DFT results

compound  symmetry  method  lowest q = 0 optical phonon frequency ν_opt (minus sign if imaginary) [cm^-1]  300 K lattice-scattering resistivity in the basal plane [micro-ohm cm]  phonon contribution to the c-axis resistivity at 300 K [micro-ohm cm]  electron-phonon mass enhancement parameter λ  mean free path of electrons at 300 K [nm]
HfMo5Ge2  P-4m2  GGA-PBEsol  133.8  24.46  36.65  0.464  4.976